Simulation summary

compound, space group, case, theory, remark, result
Co_3 cluster on the bare buckled-dimer Ge(100) surface in its p(2×2) cell, -, "lowest energy found, reactions with the surface allowed", DFT-PBEsol, "the same calculation in r2SCAN+rVV10 missed its lab check; may include a change of the surface itself; an atom lies within the surface; includes the cost of raising sunken adatoms to the surface; it reacts with the surface, and a lower structure may well be missing", binding energy per atom relative to isolated adatoms (positive = bound) 0.04 eV
"(0001) face of hexagonal-phase La2O3 after hydroxylation, with OH at an areal density of 10.0 nm⁻²", -, "surface O atom (bonded to 2 La, and to Ti of the adsorbate; level with the adsorbate-free surface's top heavy atom; one of 2 alike) beside the adsorbed product of the step O-H* + O-Ti(NMe2)3* → (O)2Ti(NMe2)2* + HNMe2 (earlier: Ti(NMe2)4 binds at O-H and loses NMe2 as HNMe2), adsorbed at an areal density of 0.83/nm²", PBEsol ΔSCF on r²SCAN+rVV10 geometries, "its lab check passed, but had no case like this; one of several forms of this termination; the surface is metastable, as it has a lower form; the product may have lower forms; a little less sure, as it converged slowly", "O 1s core-level binding energy (CLBE, from the surface's pre-adsorption vacuum level, aligned to one measured peak) 533.27 eV"
GaN, -, "(In_Ga + Ca_Ga) complex, charge +1, spin 1, about Cs symmetry, nucleus: Ga with 4 N at 1.93 to 1.96 Å, 1.96 Å from the atom with the most spin, mean of 2 alike", DFT-HSE06, the isotropic part lacks core polarization, ⁶⁹Ga principal hyperfine coupling constant (smallest in magnitude) -48.3 MHz; ⁶⁹Ga principal hyperfine coupling constant (second largest in magnitude) -50.5 MHz; principal value of A(⁶⁹Ga) with the greatest magnitude -51.7 MHz
monoclinic HfO2, -, "(Cu_i + N_O) complex, charge -1, spin 1/2, on the O site with 4 Hf at a mean 2.20 Å, about C1 symmetry, nucleus: Cu with 3 O at 1.97 to 2.24 Å, 1 N at 2.11 Å and 6 Hf at 2.63 to 2.82 Å, part of the defect and with the most spin", PBEsol on HSE06 geometries, not checked against measurements; this charge is never the stable one, ⁶³Cu quadrupole coupling constant CQ -8.91 MHz
"amorphous Si2N2O with 1.7 NH2, 3.4 OH and 3.4 NH per nm²", -, "etch step (*O)SiF3 + HCl(g) → *OH + SiClF3(g) (HCl breaking the last Si-O back bond; once the site has reacted with 2 HF; the site also has a dative bond to *NH2), at the Si that starts bonded to F at 1.64, F at 1.64, F at 1.67, N at 1.75 and O at 1.77 Å, whose 1.77 Å bond breaks, 1.18 nm² cell", HSE06-D3(BJ)//r²SCAN+rVV10, "one patch of a glass that a learned potential made; one site of one small amorphous model; the reference surface relaxed to a lower form; the surface is metastable, as it has a lower form", "computed Eg of the thin slab before reaction, surface states included 5.27 eV; highest occupied level of the slab relative to the vacuum level before reaction -6.76 eV; vacuum-referenced lowest unoccupied eigenvalue of the slab prior to the step -1.49 eV; computed transition-state bandgap of the thin slab with surface states 5.24 eV"
amorphous-phase AlN, -, "reaction Al-N + CH3OH → Al-OCH3 + H-N of one molecule with one Al-N bond, one representative bond of length 1.89 Å between the attacked Al (bound to 4 N) and the departing N (bound to 4 Al, at 100°, 121° and 122° to the bond)", r²SCAN+rVV10, this method missed its lab check on reaction energies; a learned potential made the glass; other bonds change too; the search is unsure in glasses with a metal; the molecule falls apart with no barrier; the attacked bond doesn't fully break, "ΔGr (T = 25 °C, pi = 1 bar for every gas) 5.87 eV; ΔGr (T = 400 °C, pi = 1 bar for every gas) 6.68 eV; ΔGr (T = 900 °C, pi = 1 bar for every gas) 7.72 eV"
Ga2O3 with an amorphous structure, -, "Ga atom (bonded to 4 O; 3.48 Å from the defect) at an O vacancy holding two H (charge +2; as one H on metal and a hydroxyl; the missing O was bonded to 3 Ga; nearest metals Ga at 1.7 Å, Ga at 2.1 Å, Ga at 2.9 Å, Ga at 3.3 Å and Ga at 3.4 Å)", DFT-r2SCAN, such values missed their lab check; a learned potential made the glass, nuclear quadrupole coupling constant C_Q of ⁷¹Ga 26.0 MHz; electric field gradient asymmetry parameter 0.21
Re_6/ZrN(100) (clean surface), -, most favorable lying-down configuration, r²SCAN+rVV10, the flat form isn't level, "minimum Re-Re interatomic distance in the cluster 2.36 Å; shortest distance to a surface N atom 1.98 Å; Bader net charge on the supported cluster (positive = electron-deficient) -1.36 e; net Hirshfeld spin moment of the cluster 0.3 μB; E_adh (vs. isolated cluster at its as-adsorbed geometry, positive if bound) 16.37 eV"
H-terminated Ge(001)-(2×1) except at the reaction site, -, "reaction F* + H* → HF(g) (recombinative desorption) at the two atoms of one dimer (Ge-F and Sn-H), surface cell area 2.56 nm²", r²SCAN+rVV10, not checked against measurements, reaction energy to the separated products 1.40 eV; reaction energy with products still adsorbed 1.14 eV; desorption energy of the volatile product 0.26 eV
orthorhombic RhSi, "Pnma, No. 62", "Nb diffusing by the vacancy mechanism, Rh-site species + V_Rh pair, cell setting with b < a < c", DFT-r2SCAN, this method missed its lab check; may not be converged with the cell's size; an upper bound, extrinsic diffusion activation energy (fixed vacancy concentration) 2.51 eV
AlI on Al/Cu-terminated θ-CuAl2(101), -, -, r²SCAN+rVV10//rev-vdW-DF2, the same calculation in rev-vdW-DF2 missed its lab check, "adsorption energy, with more negative values meaning stronger binding -2.50 eV; formation energy (reference species: Al(s), HI(g), H2(g)) -1.64 eV"
alpha-Al2O3, R-3c, "C on Al's site next to Mg on Al's site, charge +3, C1 symmetry, local vibrational mode: the 2nd highest of 3", DFT-r2SCAN, the ground state's spin is unsure, kinetic energy distribution (KED) fraction for the C atom in the defect 0.74; fraction of the mode's kinetic energy on one O atom 1.30 Å from the defect C atom 0.12; fraction of the mode's kinetic energy on one O atom 1.31 Å from the defect C atom 0.10; angle between the c axis and the displacement of the defect C atom 89 °
monoclinic InGaZnO4, "P2/m, No. 10", "(W_In + Mg_Zn) complex, Ga and Zn ordered in rows, charge +2, spin 1/2, on the In site with 6 O at a mean 2.19 Å, about C1 symmetry, nucleus: Mg with 5 O at 1.95 to 2.18 Å, part of the defect, 3.6 Å from the atom with the most spin", DFT-HSE06, sensitive to the k-mesh; the isotropic part lacks core polarization, ²⁵Mg Fermi contact term a_iso -0.15 MHz; ²⁵Mg axial hyperfine parameter b (A∥ = a + 2b) -0.09 MHz
substitutional W on the Hf site near the interface of amorphous HfO2 on monolayer WS2, -, "2.2 Å from interface 1 in a-HfO2, coordinated by 7 O", HSE06+D3(BJ), one site in one model; the defect moves or rebonds away from this site, "net spin polarization N↑ − N↓ in charge state -2 0.00 μB; distance from the W atom to its nearest bonded neighbor, H, in the -2 charge state 1.734 Å; IAO charge of the W atom, charge state -2 1.37 e; maximum Hirshfeld spin moment on a single atom (W), charge state -2 0.21 μB"
exchange reaction HfH2F2(g) + BH3(g) → HfH3F(g) + BH2F(g), -, -, ωB97X-D3(BJ), -, length of the first reactant's hafnium–fluorine bond undergoing reaction 1.89 Å; Mayer bond order (MBO) of the reactive Hf–F bond in the first reactant 1.01; Hirshfeld stockholder charge of the first reactant's hafnium atom 0.87 e; d(B–H) of the reacting bond in the second reactant 1.20 Å; B–H Mayer bond order in the second reactant (reacting bond) 0.98; Hirshfeld atomic charge q(B) in the second reactant 0.18 e
water-induced In–Sb bond scission in aqueous In(OH)2(H2O)-SbH2 (a molecular model of InSb), -, "hydrolysis in pure H₂O, 3 explicit waters in addition to the reactants", PBE0-D3(BJ)/SMD//B3LYP-D4, this method missed its lab check; includes the metal's uptake of water; the metal may hold too few waters, "Gibbs energy of the first transition state relative to the separated reactants (2 In-O bonds form and In-Sb breaks, 25 °C) 117.6 kJ/mol; G(INT) − G(separated reactants), bond broken, no new non-aqua group on the metal, 25 °C 101.9 kJ mol⁻¹; ΔG of TS2 vs. separated reactants (H transfer, 25 °C) 120.5 kJ mol⁻¹"
adsorbate-free Al(111) surface, -, "ordered monolayer of the amine C8H19N (R-NH2 → RNH2*, R = octyl), molecular coverage 3.63 nm⁻², 1 per periodic cell", rev-vdW-DF2, not checked against measurements, substrate workfunction (WF) before SAM deposition 4.25 eV
"Cl/Si(100)-(2×1) (two Cl per dimer, one on each atom)", -, "one impact of a neutral 5 eV F atom, 0° incidence, line of flight 1.91 Å from Si located 1.2 Å under the top and 0.14 Å from Si located 2.5 Å under the top, surface temperature 0 K, depths relative to the host's highest atom, below positive", r²SCAN molecular dynamics, "one trajectory, not a mean", projectile nearest-neighbour distance after 1.2 fs 3.25 Å; projectile nearest-neighbour distance after 9.7 fs 2.91 Å; projectile nearest-neighbour distance after 18.1 fs 2.68 Å; projectile nearest-neighbour distance after 26.6 fs 2.58 Å; projectile nearest-neighbour distance after 34.9 fs 2.64 Å; projectile nearest-neighbour distance after 42.9 fs 2.74 Å
tetragonal IrO2, "P42/mnm, No. 136", "N_i center, most stable site: N substituting for O with the O atom pushed out, N with 1 O neighbours, O atoms relaxed off their lattice sites", DFT-r2SCAN, -, minimum N-O distance 1.31 Å; N offset from the closest perfect-lattice O position (a vacancy) 0.12 Å
surface reaction PtF6(ads) + Si(CH3)3(ads) → PtF5(ads) + SiF(CH3)3(ads) on Pt(111), -, -, rev-vdW-DF2, "the saddle is only one stage's, and another may be higher; DFT didn't follow the whole path", "dTS(Pt-F), breaking bond 2.10 Å; F–Si distance in the transition state, forming bond 2.15 Å; rigid-slab imaginary frequency at the first-order saddle point, given as a positive number 175 cm⁻¹; net Bader charge of the adsorbate at the transition state -0.70 e; ZPE correction to Ea,fwd -0.01 eV"
bare gold (111) substrate, -, "band of the rock of CH3 bonded to N (the 2nd highest in wavenumber of 4 such; one mode per cell) at the reacting site after the step SiMe3(NMe2) → SiMe3* + NMe2*, 1.2 nm² supercell", r²SCAN+rVV10, such values missed their lab check in r2SCAN+rVV10; the real surface's full reconstruction is left out; the product may have lower forms, harmonic frequency 1120 cm⁻¹; harmonic wavenumber after deuteration (H → D) 911 cm⁻¹
amorphous gallium-zinc oxide (1:1 Ga:Zn), -, "Ga atom (bonded to 4 O; 3.85 Å from the defect) at interstitial H (charge -1; as a hydroxyl; nearest metals Zn at 2.5 Å, Zn at 2.6 Å, Zn at 3.0 Å, Ga at 3.0 Å and Zn at 3.2 Å)", HSE06 on r²SCAN geometries, such values missed their lab check; a learned potential made the glass; metals trap two of the electrons, nuclear quadrupole coupling constant C_Q of ⁷¹Ga 6.7 MHz
hexagonal Ru, "P63/mmc, No. 194", "randomly distributed substitutional Pd on Ru sites, 12.0 defects per 100 lattice sites, static lattice, directionally averaged", LDA + Kubo-Greenwood on PBEsol geometries, -, residual electrical resistivity 22.9 μΩ cm; residual resistivity per unit defect concentration 1.9 μΩ cm per % of sites
hydroxylated (-111) face of monoclinic-phase ZrO2 bearing 4.5 bridging OH groups per square nanometer, -, "surface O atom (bonded to 2 Zr, and to Zr of the adsorbate; 0.4 Å below the adsorbate-free surface's top heavy atom) beside the adsorbed product of the step O-H* + O-Zr(NMe2)3* → (O)2Zr(NMe2)2* + HNMe2 (earlier: Zr(NMe2)4 binds at O-H and loses NMe2 as HNMe2), adsorbed at an areal density of 0.75/nm²", r²SCAN+rVV10, the product may have lower forms, minimum bond distance r_min(O–Zr) 2.05 Å; distance from O to its farthest bonded Zr neighbor 2.18 Å; O(surface)-Zr(adsorbate) bond distance 2.04 Å
amorphous InGaZnO_x (In/Ga/Zn molar ratio 3/1/1), -, "Ga atom (bonded to 4 O; 3.53 Å from the defect) at an O vacancy (charge 0; the missing O was bonded to 2 In and 1 Ga; nearest metals In at 1.4 Å, Ga at 1.8 Å, In at 2.9 Å, In at 3.3 Å and Zn at 3.5 Å)", HSE06 on r²SCAN geometries, such values missed their lab check; a learned potential made the glass; includes a lasting rearrangement of the glass, nuclear quadrupole coupling constant C_Q of ⁷¹Ga -15.4 MHz
"amorphous SiOCN (hydrogen content 11 at.%, cell composition Si40O40N18C10H14)", -, "reaction Si-N + H2S → Si-SH + H-N of one molecule with one Si-N bond, one site chosen for a low TS energy: bond length 1.72 Å, Si under attack bound to 1 O and 3 N, departing N bound to 1 H and 2 Si at 116° and 116° from the bond", PBE0-D3(BJ) on r²SCAN+rVV10 geometries, the glass is a bond-switching model; the attacked bond doesn't fully break, "computed Eg (Γ point, TS) 4.99 eV; computed zone-center band gap of the reacted supercell 5.59 eV"
the aqueous cleavage of the Ge-Ge bond of Ge(SiH3)2(OH)-GeH3 (a cluster model of SiGe) by HF2⁻, -, "3 further explicit waters, etchant at 1 mol/L, direct path with no adduct", ωB97M-V/SMD//B3LYP-D4, this method missed its lab check; ωB97M-V's barriers for Ge and SiGe are far above those from measured etch rates, "gas-phase electronic energy component of the Gibbs free energy of activation at 25 °C -1.4 kJ mol⁻¹; contribution of implicit solvation to the free energy of activation at 25 °C 72.0 kJ mol⁻¹; zero-point correction to the Gibbs free energy barrier at 25 °C -1.5 kJ mol⁻¹; ΔH‡_thermal (25 °C, excl. ZPE) -1.2 kJ mol⁻¹"
beta-Si3N4, -, "(C_Si + C_Si) complex, total magnetic moment 0 μB for q = 0 and 1 μB for q = -1, metastable configuration at q = -1", HISS + one-dimensional multiphonon theory with HSE06 coupling, "one charge is never the lowest (negative U); the pair isn't bound at some charges; other routes probably dominate; such values missed their lab check badly, and real capture can be far faster", "direct multiphonon hole capture cross-section at 300 K, charge state -1 2.3e-24 cm²"
amorphous gallium-zinc oxide (5:1 Ga:Zn), -, "Ga atom (bonded to 4 O; 3.55 Å from the defect) at an O vacancy (charge +2; the missing O was bonded to 3 Ga; nearest metals Ga at 2.0 Å, Ga at 2.2 Å, Ga at 2.2 Å, Ga at 3.1 Å and Ga at 3.6 Å)", HSE06 on r²SCAN geometries, such values missed their lab check; a learned potential made the glass, nuclear quadrupole coupling constant C_Q of ⁷¹Ga 21.7 MHz
amorphous InGaZnO_x (In/Ga/Zn molar ratio 10/1/1), -, "O atom (neighbours In at 2.09 Å (which has 5 O), In at 2.22 Å (6 O), In at 2.24 Å (6 O), In at 2.25 Å (6 O)), defect-free quenched configuration #5, spectral broadening 1 eV, measured ZnO peak used as the energy calibration standard", r²SCAN with half a core hole, such values missed their lab check; a learned potential made the glass, "E_onset (O K-edge, σ = 0.25 Mb) 531.57 eV; O K-edge XAS centroid (528–548 eV) 538.21 eV; O K-edge XANES peak energy (peak 1 of 2) 533.7 eV; hν at the 2nd of 2 O K-edge absorption maxima 538.7 eV"
an O vacancy with added H near the interface of amorphous HfO2 on amorphous SiO2, -, 2.0 Å into the amorphous HfO2 from interface 1, DFT-r2SCAN, one site in one model; a metastable level in HSE06; the glass itself may hold the carrier; the passivant doesn't stay bonded at the defect; a nearby site is lower; a lower state of another sort isn't counted; the same calculation in HSE06 missed its lab check, +2/+1 trap level above the valence band edge of amorphous HfO2 0.18 eV
"RuCp2 adsorbed on zinc-blende ZnS(110), with one H2S for each top Zn, a third of them split into SH and H", -, 0.82 intact molecules per nm², HSE06-D3//r²SCAN+rVV10, "not checked against measurements; the surface is metastable, as it has a lower form", Ead (negative values indicate attraction to the surface) -0.79 eV